Computed values

H-terminated Si(111) (one H per top Si atom) with 5.2 H per nm² replaced by F, removal of one surface atom as SiF4(g), 1.15 nm² surface cell | rev-vdW-DF2//r2SCAN+rVV10 (remark: not checked against measurements; an upper bound) | ΔE_rem (minimum over sites found, any ligands supplied by the surface): 4.83 eV